Relaxed structures from a DFT study of Be on Si's site at the perfect screw dislocation in Si (Fd-3m)

They can include metastable forms and reference structures, such as a clean host or a free molecule. Learned potentials proposed many of the starting structures, and made any amorphous part.

The defect in the dipole's cell (BeSi575, charge +2), relaxed in r2SCAN:
576
Lattice="20.3435 -18.8596 1.9249 19.8426 18.8596 -1.9245 0 0 15.3992" pbc="T T T"
Si 28.899 9.819 -0.958
Si 13.284 8.962 -0.692
Si 26.665 9.077 -0.731
Si 13.279 6.606 -0.624
Si 15.503 9.77 -0.554
Si 24.412 13.011 -0.579
Si 17.769 5.877 -0.46
Si 24.456 5.931 -0.524
Si 19.976 9.041 -0.495
Si 22.198 9.844 -0.536
Si 15.501 12.13 -0.527
Si 22.189 12.206 -0.489
Si 17.718 12.934 -0.452
Si 19.988 6.682 -0.447
Si 17.802 3.521 -0.315
Si 17.695 15.292 -0.325
Si 19.906 16.106 -0.302
Si 19.842 18.46 -0.056
Si 13.571 -0.449 0.048
Si 15.737 0.364 -0.025
Si 39.045 0.386 -0.002
Si 5.591 0.442 0.075
Si 28.814 0.501 0.341
Si 34.337 3.472 0.304
Si 24.652 -3.505 0.401
Si 13.503 -2.809 0.361
Si 32.006 2.646 0.416
Si 5.48 2.787 0.356
Si 26.875 -2.705 0.549
Si 11.317 -3.697 0.642
Si 7.713 3.509 0.608
Si 11.307 -6.017 0.716
Si 7.707 5.884 0.704
Si 29.143 -6.676 0.84
Si 30.029 6.666 0.814
Si 30.021 9.024 0.92
Si 9.055 -6.682 1.041
Si 9.925 9.013 0.971
Si 9.923 6.649 1.052
Si 31.358 -5.91 1.184
Si 27.782 6.004 1.184
Si 12.161 9.756 1.192
Si 25.55 9.851 1.239
Si 31.346 -3.537 1.277
Si 12.206 2.678 1.349
Si 27.77 3.681 1.277
Si 14.412 5.842 1.345
Si 25.545 12.217 1.298
Si 6.762 -2.661 1.373
Si 16.634 6.643 1.441
Si 23.333 6.706 1.411
Si 16.627 9.002 1.386
Si 23.323 9.067 1.373
Si 18.847 9.805 1.429
Si 14.376 12.916 1.383
Si 4.544 -3.483 1.495
Si 33.569 -2.793 1.511
Si 14.428 3.484 1.495
Si 21.113 5.906 1.484
Si 18.837 12.164 1.468
Si 21.055 12.968 1.458
Si 10.284 -0.547 1.602
Si 18.931 2.737 1.64
Si 25.58 2.788 1.558
Si 21.147 3.547 1.623
Si 21.026 15.325 1.597
Si 33.448 -0.44 1.788
Si 23.345 -0.384 1.927
Si 2.189 0.417 1.898
Si 12.403 0.355 1.884
Si 18.995 0.385 1.91
Si 25.512 0.428 1.861
Si 35.671 0.366 1.884
Si 16.787 -0.429 1.956
Si 6.673 -0.336 2.023
Si 19.13 -16.119 2.169
Si 21.348 -15.308 2.195
Si 21.282 -3.541 2.212
Si 16.833 -2.784 2.189
Si 35.546 2.712 2.194
Si 21.337 -12.951 2.33
Si 19.084 -6.703 2.34
Si 14.619 -3.586 2.29
Si 23.493 -2.729 2.263
Si 4.351 3.574 2.28
Si 14.614 -13.03 2.44
Si 16.851 -12.23 2.36
Si 23.557 -12.15 2.408
Si 16.859 -9.867 2.419
Si 23.561 -9.791 2.441
Si 19.085 -9.064 2.381
Si 14.629 -5.943 2.42
Si 21.304 -5.899 2.353
Si 25.791 -6.63 2.517
Si 10.152 -2.77 2.51
Si 12.411 -9.09 2.615
Si 25.781 -8.987 2.581
Si 12.414 -6.741 2.628
Si 28.043 -3.501 2.591
Si 31.101 3.482 2.557
Si 28.027 -5.868 2.708
Si 8.813 2.869 2.654
Si 31.129 5.851 2.691
Si 28.803 0.549 2.85
Si 8.708 0.564 2.929
Si 28.895 9.83 2.897
Si 7.934 -5.864 3.032
Si 11.06 5.848 3.043
Si 32.508 -6.753 3.105
Si 28.883 2.859 3.143
Si 26.666 9.075 3.146
Si 7.944 -3.495 3.151
Si 30.249 -2.778 3.228
Si 11.062 3.482 3.185
Si 13.285 6.63 3.233
Si 26.669 6.716 3.163
Si 13.28 8.992 3.164
Si 24.447 5.933 3.336
Si 15.504 9.78 3.295
Si 22.195 9.837 3.311
Si 15.496 12.139 3.321
Si 24.408 13 3.26
Si 34.703 -3.583 3.431
Si 17.763 5.869 3.388
Si 19.982 6.675 3.4
Si 19.973 9.035 3.352
Si 22.187 12.198 3.358
Si 17.714 12.943 3.398
Si 36.914 -2.778 3.534
Si 3.392 -2.717 3.474
Si 15.572 2.699 3.475
Si 17.79 3.511 3.531
Si 24.467 3.576 3.478
Si 17.687 15.302 3.526
Si 22.257 2.767 3.573
Si 19.899 16.11 3.551
Si 26.77 -0.351 3.736
Si 3.237 -0.375 3.814
Si 36.86 -0.42 3.761
Si 15.608 0.356 3.834
Si 22.299 0.415 3.842
Si 32.492 0.355 3.849
Si 39.068 0.387 3.818
Si 19.824 18.463 3.816
Si 13.382 -0.457 3.929
Si 20.108 -0.402 3.863
Si 5.402 0.437 3.892
Si 22.481 -16.091 4.093
Si 17.956 -15.345 4.098
Si 17.953 -3.569 4.127
Si 20.164 -2.756 4.11
Si 24.639 -3.492 4.248
Si 13.489 -2.802 4.209
Si 30.383 -0.56 4.157
Si 5.468 2.797 4.205
Si 34.495 3.488 4.223
Si 17.983 -12.989 4.265
Si 24.682 -12.931 4.333
Si 20.21 -12.186 4.261
Si 20.211 -9.825 4.307
Si 15.751 -6.727 4.332
Si 22.436 -6.661 4.301
Si 17.97 -5.926 4.26
Si 13.52 -12.248 4.424
Si 15.749 -9.087 4.363
Si 22.435 -9.022 4.352
Si 24.658 -5.856 4.4
Si 26.856 -2.676 4.373
Si 32.281 2.676 4.375
Si 26.905 -12.151 4.508
Si 13.53 -9.891 4.496
Si 26.908 -9.795 4.521
Si 11.256 -3.524 4.456
Si 7.654 3.684 4.493
Si 11.265 -5.899 4.552
Si 7.667 6.003 4.568
Si 29.149 -6.69 4.694
Si 30.017 6.654 4.69
Si 29.138 -9.048 4.768
Si 9.93 9.022 4.822
Si 30.017 9.018 4.765
Si 9.049 -6.666 4.9
Si 9.92 6.664 4.897
Si 31.4 -6.027 5.019
Si 27.804 5.89 5.048
Si 31.413 -3.708 5.092
Si 12.159 9.77 5.068
Si 25.535 9.873 5.089
Si 6.77 -2.694 5.194
Si 12.219 2.649 5.228
Si 27.802 3.516 5.172
Si 14.414 5.83 5.194
Si 16.629 9 5.234
Si 23.317 9.069 5.225
Si 25.531 12.228 5.152
Si 14.382 12.91 5.246
Si 4.549 -3.5 5.333
Si 21.105 5.908 5.336
Si 16.637 6.638 5.293
Si 23.322 6.709 5.264
Si 18.851 9.804 5.278
Si 18.841 12.165 5.314
Si 21.061 12.971 5.306
Si 33.596 -2.814 5.368
Si 25.58 2.784 5.41
Si 14.441 3.467 5.352
Si 21.035 15.332 5.442
Si 8.688 0.533 5.45
Si 18.918 2.738 5.49
Si 21.129 3.551 5.476
Si 33.663 -0.455 5.679
Si 6.568 -0.37 5.728
Si 18.973 0.384 5.738
Si 25.693 0.437 5.68
Si 16.783 -0.433 5.76
Si 23.469 -0.376 5.77
Si 2.187 0.415 5.795
Si 35.825 0.361 5.751
Si 12.302 0.324 5.878
Si 19.12 -16.12 5.991
Si 21.345 -15.315 6.027
Si 16.824 -2.785 6.03
Si 14.613 -3.592 6.134
Si 21.292 -3.53 6.066
Si 23.507 -2.72 6.122
Si 35.667 2.702 6.077
Si 4.344 3.574 6.13
Si 21.341 -12.958 6.174
Si 16.871 -12.214 6.218
Si 19.094 -9.053 6.234
Si 19.091 -6.694 6.193
Si 21.311 -5.889 6.206
Si 14.648 -13.014 6.313
Si 23.563 -12.158 6.255
Si 16.872 -9.854 6.273
Si 23.561 -9.8 6.289
Si 14.628 -5.948 6.261
Si 12.405 -9.089 6.441
Si 25.788 -9.018 6.424
Si 12.405 -6.731 6.43
Si 25.786 -6.655 6.36
Si 28.013 -3.506 6.411
Si 8.818 2.755 6.362
Si 31.124 3.481 6.425
Si 28.011 -5.873 6.55
Si 10.162 -2.881 6.502
Si 31.136 5.851 6.554
Si 30.368 -0.585 6.67
Si 28.894 9.816 6.745
Si 10.265 -0.575 6.779
Si 7.918 -5.86 6.891
Si 30.26 -2.892 6.936
Si 11.042 5.842 6.885
Si 32.504 -6.735 7.002
Si 7.914 -3.494 7.03
Si 11.028 3.475 7.006
Si 26.661 6.729 6.973
Si 13.285 8.961 7.008
Si 26.66 9.078 6.972
Si 28.927 2.759 7.102
Si 13.28 6.605 7.076
Si 15.504 9.769 7.146
Si 24.412 13.01 7.122
Si 17.773 5.877 7.243
Si 24.448 5.929 7.179
Si 19.978 9.04 7.207
Si 22.2 9.842 7.167
Si 15.502 12.129 7.174
Si 22.189 12.205 7.212
Si 17.72 12.933 7.249
Si 34.709 -3.596 7.292
Si 3.409 -2.718 7.317
Si 15.595 2.707 7.339
Si 24.461 3.573 7.328
Si 19.992 6.68 7.258
Si 36.916 -2.784 7.399
Si 22.252 2.768 7.418
Si 17.81 3.521 7.394
Si 17.696 15.291 7.378
Si 19.907 16.105 7.4
Si 32.405 0.32 7.553
Si 22.295 0.412 7.647
Si 19.843 18.458 7.648
Si 3.364 -0.373 7.673
Si 13.572 -0.45 7.748
Si 20.089 -0.402 7.69
Si 26.676 -0.373 7.721
Si 36.87 -0.433 7.668
Si 15.738 0.364 7.677
Si 39.057 0.385 7.696
Si 5.589 0.442 7.774
Si 22.471 -16.089 7.944
Si 18.03 -15.339 7.965
Si 17.945 -3.562 7.974
Si 20.156 -2.754 7.956
Si 28.794 0.532 7.999
Si 18.006 -12.983 8.116
Si 20.224 -12.18 8.109
Si 17.964 -5.921 8.109
Si 24.65 -3.505 8.1
Si 13.503 -2.809 8.06
Si 5.474 2.787 8.052
Si 34.531 3.471 8.059
Si 24.682 -12.93 8.192
Si 20.22 -9.822 8.156
Si 15.749 -9.081 8.214
Si 22.441 -9.021 8.2
Si 15.745 -6.722 8.183
Si 22.439 -6.662 8.151
Si 24.661 -5.864 8.247
Si 26.87 -2.699 8.246
Si 32.319 2.648 8.194
Si 13.524 -12.229 8.281
Si 13.522 -9.864 8.345
Si 11.317 -3.698 8.342
Si 7.709 3.509 8.306
Si 26.899 -12.132 8.404
Si 26.906 -9.781 8.396
Si 11.306 -6.018 8.416
Si 7.705 5.883 8.402
Si 29.146 -6.676 8.539
Si 29.142 -9.039 8.619
Si 30.029 6.668 8.552
Si 30.027 9.03 8.622
Si 9.055 -6.683 8.742
Si 9.924 9.011 8.669
Si 9.922 6.648 8.75
Si 31.361 -5.911 8.883
Si 27.78 6.006 8.884
Si 12.16 9.753 8.891
Si 25.553 9.85 8.945
Si 31.356 -3.538 8.976
Si 12.206 2.679 9.049
Si 27.779 3.687 8.977
Si 14.413 5.842 9.046
Si 25.546 12.217 9
Si 6.76 -2.661 9.072
Si 16.635 6.643 9.142
Si 23.343 6.704 9.121
Si 16.627 9.001 9.087
Si 23.327 9.065 9.078
Si 18.848 9.805 9.13
Si 14.377 12.91 9.088
Si 4.542 -3.484 9.195
Si 33.585 -2.808 9.217
Si 14.429 3.484 9.197
Si 21.122 5.904 9.192
Si 18.837 12.163 9.169
Si 21.055 12.968 9.159
Si 10.283 -0.547 9.301
Si 25.597 2.795 9.252
Si 21.166 3.547 9.346
Si 21.025 15.324 9.298
Si 18.945 2.739 9.355
Si 33.477 -0.467 9.501
Si 23.348 -0.38 9.626
Si 2.189 0.416 9.599
Si 12.403 0.355 9.584
Si 18.999 0.386 9.615
Si 25.513 0.433 9.558
Si 35.697 0.358 9.591
Si 16.79 -0.427 9.658
Si 6.671 -0.336 9.722
Si 19.155 -16.121 9.862
Si 21.363 -15.306 9.889
Si 21.284 -3.538 9.911
Si 16.834 -2.782 9.89
Si 35.665 2.705 9.934
Si 21.342 -12.95 10.029
Si 19.09 -6.697 10.039
Si 14.621 -3.584 9.99
Si 23.494 -2.725 9.962
Si 4.35 3.573 9.981
Si 16.879 -12.219 10.066
Si 23.56 -12.149 10.107
Si 16.874 -9.858 10.121
Si 23.564 -9.789 10.141
Si 19.095 -9.056 10.082
Si 14.632 -5.94 10.12
Si 21.307 -5.894 10.053
Si 14.659 -13.024 10.154
Si 25.792 -6.63 10.215
Si 10.152 -2.769 10.209
Si 12.417 -9.087 10.319
Si 25.783 -8.986 10.28
Si 12.416 -6.737 10.327
Si 28.046 -3.5 10.284
Si 31.211 3.467 10.251
Si 28.028 -5.867 10.405
Si 8.808 2.869 10.352
Si 31.167 5.838 10.403
Si 28.818 0.561 10.519
Si 8.706 0.563 10.628
Si 28.902 9.836 10.599
Si 7.934 -5.863 10.731
Si 11.058 5.847 10.742
Si 32.509 -6.756 10.804
Si 28.973 2.867 10.798
Si 7.944 -3.493 10.85
Si 30.253 -2.778 10.919
Si 11.058 3.481 10.883
Si 13.283 6.63 10.931
Si 26.695 6.716 10.876
Si 13.278 8.992 10.864
Si 26.676 9.076 10.851
Si 24.472 5.932 11.047
Si 15.503 9.778 10.997
Si 22.195 9.838 11.013
Si 15.495 12.137 11.025
Si 24.409 13.001 10.961
Si 34.706 -3.592 11.14
Si 17.764 5.87 11.088
Si 19.984 6.676 11.102
Si 19.974 9.035 11.053
Si 22.187 12.198 11.059
Si 17.713 12.94 11.1
Si 36.917 -2.784 11.242
Si 3.391 -2.717 11.175
Si 15.573 2.699 11.176
Si 17.791 3.512 11.234
Si 24.547 3.579 11.208
Si 17.687 15.299 11.231
Si 22.311 2.772 11.297
Si 19.898 16.108 11.255
Si 26.787 -0.342 11.423
Si 3.236 -0.376 11.516
Si 36.861 -0.429 11.475
Si 15.609 0.357 11.534
Si 22.313 0.418 11.547
Si 32.504 0.376 11.525
Si 39.068 0.384 11.525
Si 19.822 18.461 11.522
Si 13.383 -0.455 11.629
Si 20.119 -0.396 11.566
Si 5.401 0.437 11.594
Si 22.481 -16.093 11.797
Si 18.032 -15.345 11.817
Si 17.958 -3.563 11.828
Si 20.171 -2.751 11.81
Si 30.398 -0.557 11.827
Si 24.645 -3.487 11.944
Si 13.49 -2.799 11.908
Si 5.465 2.797 11.908
Si 34.506 3.476 11.892
Si 18.001 -12.987 11.972
Si 24.681 -12.932 12.034
Si 20.221 -12.18 11.964
Si 20.219 -9.82 12.008
Si 15.757 -6.72 12.032
Si 22.44 -6.656 12
Si 17.975 -5.921 11.959
Si 13.545 -12.239 12.126
Si 15.758 -9.079 12.062
Si 22.441 -9.018 12.053
Si 24.662 -5.852 12.099
Si 26.863 -2.671 12.065
Si 32.305 2.67 12.137
Si 26.904 -12.151 12.207
Si 13.541 -9.884 12.197
Si 26.908 -9.797 12.22
Si 11.257 -3.52 12.155
Si 7.652 3.684 12.194
Si 11.267 -5.894 12.25
Si 7.666 6.003 12.269
Si 29.147 -6.691 12.392
Si 30.072 6.669 12.406
Si 29.137 -9.049 12.467
Si 9.928 9.022 12.521
Si 30.033 9.027 12.462
Si 9.052 -6.66 12.599
Si 9.919 6.664 12.597
Si 31.399 -6.031 12.715
Si 31.41 -3.713 12.785
Si 27.859 5.902 12.76
Si 12.158 9.771 12.768
Si 25.538 9.873 12.79
Si 6.771 -2.693 12.893
Si 12.215 2.649 12.926
Si 28.015 3.534 12.899
Si 14.411 5.83 12.893
Si 16.627 8.999 12.934
Si 23.319 9.069 12.924
Si 25.533 12.229 12.851
Si 14.377 12.913 12.946
Si 4.549 -3.5 13.033
Si 14.436 3.467 13.049
Si 21.11 5.909 13.035
Si 16.633 6.638 12.991
Si 23.328 6.71 12.964
Si 18.849 9.804 12.977
Si 18.841 12.165 13.015
Si 21.061 12.972 13.005
Si 33.588 -2.809 13.069
Si 8.688 0.533 13.149
Si 25.719 2.791 13.149
Si 21.036 15.331 13.143
Si 18.927 2.739 13.189
Si 21.143 3.553 13.175
Si 6.569 -0.369 13.428
Si 33.638 -0.445 13.373
Si 18.977 0.386 13.437
Si 25.731 0.44 13.383
Si 16.786 -0.43 13.459
Si 23.492 -0.363 13.472
Si 2.186 0.414 13.498
Si 35.803 0.367 13.453
Si 12.3 0.325 13.577
Si 19.142 -16.125 13.72
Si 21.357 -15.317 13.744
Si 16.828 -2.781 13.729
Si 14.617 -3.586 13.833
Si 21.301 -3.523 13.766
Si 23.52 -2.711 13.821
Si 35.617 2.709 13.784
Si 4.347 3.573 13.838
Si 21.343 -12.959 13.879
Si 16.87 -12.213 13.918
Si 19.097 -9.05 13.933
Si 19.096 -6.689 13.893
Si 21.316 -5.884 13.905
Be 31.099 3.546 13.902
Si 14.651 -13.024 14.02
Si 23.564 -12.159 13.957
Si 16.875 -9.852 13.974
Si 23.561 -9.801 13.99
Si 14.633 -5.941 13.96
Si 12.414 -9.073 14.138
Si 25.787 -9.021 14.125
Si 12.41 -6.719 14.127
Si 25.783 -6.659 14.059
Si 28.004 -3.516 14.106
Si 8.818 2.755 14.061
Si 28.006 -5.88 14.248
Si 10.163 -2.88 14.201
Si 30.342 -0.617 14.35
Si 31.137 5.741 14.264
Si 10.265 -0.575 14.479
Si 7.919 -5.859 14.59
Si 30.248 -2.914 14.628
Si 11.042 5.843 14.584
Si 32.501 -6.734 14.702
Si 7.914 -3.493 14.73
Si 11.028 3.476 14.705
Si 26.672 6.725 14.671
Si 34.701 -3.589 14.992
Si 3.411 -2.718 15.017
Si 15.589 2.707 15.033
Si 29.097 2.737 14.955
Si 24.495 3.574 15.016
Si 36.91 -2.781 15.099
Si 22.271 2.768 15.109
Si 32.344 0.327 15.236
Si 22.303 0.413 15.345
Si 3.366 -0.373 15.373
Si 20.093 -0.399 15.389
Si 26.684 -0.379 15.428
Si 36.855 -0.429 15.365
Si 22.476 -16.09 15.658
Si 18 -15.342 15.677
Si 17.947 -3.56 15.673
Si 20.16 -2.752 15.655
Si 17.996 -12.986 15.818
Si 20.218 -12.183 15.81
Si 17.966 -5.919 15.808
Si 24.683 -12.93 15.894
Si 20.216 -9.824 15.857
Si 15.747 -9.078 15.91
Si 22.438 -9.023 15.901
Si 15.746 -6.719 15.882
Si 22.438 -6.663 15.851
Si 24.661 -5.866 15.947
Si 13.485 -12.222 15.964
Si 13.521 -9.861 16.04
Si 26.899 -12.132 16.106
Si 26.906 -9.781 16.097
Si 29.141 -9.039 16.32
